Within r2SCAN+rVV10, bis(N,N'-diisopropylacetamidinato)cobalt adsorbed on pristine (100) surface of TiN (1.78 nm² cell) (remark: the adsorbed molecule has a nearly broken bond) is found to have a supercell dipole moment change due to adsorption, positive when the positive end points to the vacuum of 0.42 e Å, a work function change upon adsorption of -0.44 eV, a ZPE correction to the adsorption energy of 0.06 eV and an adsorption entropy ΔS_ads at 250 °C and 1 bar, harmonic approximation of -300 J/(mol K).
H2 adsorbed on a full inhibitor layer of butyl(dimethylamino)dimethylsilane (bound by SiMe2(nBu)(NMe2) + H* → SiC6H15* + C2H7N; 2.7 per nm²) on a-Al2O3 with a surface OH coverage of 7.2 per nm² (1.11 nm² cell) was studied in r2SCAN+rVV10 (remark: one patch of a glass that a learned potential made; the slab has a lower form), where its supercell dipole moment change due to adsorption, positive when the positive end points to the vacuum equals 0.03 e Å, its ZPE correction to the adsorption energy equals 0.10 eV and its adsorption entropy ΔS_ads at 250 °C and 1 bar, harmonic approximation equals -99 J/(mol K).
Methoxo(methyl)bis(methylcyclopentadienyl)hafnium adsorbed on clean Pt(111) (1.07 nm² cell) was studied in r2SCAN+rVV10 (remark: its electronic state is in doubt), where its supercell dipole moment change due to adsorption, positive when the positive end points to the vacuum equals 1.34 e Å, its work function change upon adsorption equals -2.30 eV, its ZPE correction to the adsorption energy equals 0.02 eV and its adsorption entropy ΔS_ads at 250 °C and 1 bar, harmonic approximation equals -216 J/(mol K).
Within r2SCAN+rVV10, H2 adsorbed on a full inhibitor layer of butyltrihydroxysilane (bound by Si(nBu)(OH)3 + H* → SiC4H11O2* + H2O; 2.8 per nm²) on a-SiO2 with a surface OH coverage of 4.1 per nm² (1.45 nm² cell) (remark: one patch of a glass that a learned potential made; the slab has a lower form) is found to have a supercell dipole moment change due to adsorption, positive when the positive end points to the vacuum of -0.01 e Å, a ZPE correction to the adsorption energy of 0.05 eV and an adsorption entropy ΔS_ads at 250 °C and 1 bar, harmonic approximation of -68 J/(mol K).
H2 adsorbed on a full inhibitor layer of acetylacetone (enol) (bound by Hacac + OH* → C5H7O2* + H2O; 2.5 per nm²) on amorphous-like RuO2 layer on Ru(0001) with 3.8 surface OH per nm² (modelling Ru's native oxide) (1.57 nm² cell) was studied in r2SCAN+rVV10 (remark: one patch of a glass that a learned potential made), where its supercell dipole moment change due to adsorption, positive when the positive end points to the vacuum equals -0.01 e Å, its work function change upon adsorption equals 0.02 eV, its ZPE correction to the adsorption energy equals 0.06 eV and its adsorption entropy ΔS_ads at 250 °C and 1 bar, harmonic approximation equals -75 J/(mol K).
Tetrakis(tert-butoxo)hafnium adsorbed on 4H-SiC(0001) with each outermost Si atom capped by a single OH (1.80 nm² cell) was studied in r2SCAN+rVV10 (remark: on the hexagonally stacked one of this polytype's two terraces), where its supercell dipole moment change due to adsorption, positive when the positive end points to the vacuum equals 0.02 e Å, its ZPE correction to the adsorption energy equals 0.04 eV and its adsorption entropy ΔS_ads at 250 °C and 1 bar, harmonic approximation equals -221 J/(mol K).
Within r2SCAN+rVV10, H2O adsorbed on a full inhibitor layer of pyridine (bound by pyridine → C5H4N* + H*; 2.0 per nm²) on amorphous MoO3 with 4.1 × 10¹⁴ OH/cm² (model of Mo native oxide) (1.46 nm² cell) (remark: a structure isn't fully relaxed; its electronic state is in doubt; one patch of a glass that a learned potential made) is found to have a supercell dipole moment change due to adsorption, positive when the positive end points to the vacuum of 0.19 e Å, a ZPE correction to the adsorption energy of 0.11 eV and an adsorption entropy ΔS_ads at 250 °C and 1 bar, harmonic approximation of -139 J/(mol K).
MoCl5 adsorbed on Si(110) covered by a monolayer of hydrogen (one atom bound to each uppermost Si) (1.25 nm² cell) was studied in r2SCAN+rVV10, where its supercell dipole moment change due to adsorption, positive when the positive end points to the vacuum equals -0.21 e Å, its ZPE correction to the adsorption energy equals 0.01 eV and its adsorption entropy ΔS_ads at 250 °C and 1 bar, harmonic approximation equals -167 J/(mol K).